Calculated properties

ordered Hf0.5Zr0.5Se2 [C2/m], [010]–[001] shear strain: +6.75%
functional: PET-OMat-S+D3(BJ) (machine-learned potential)
remark: without LO-TO splitting
maximum zone-center phonon frequency (no LO-TO splitting): 245 cm⁻¹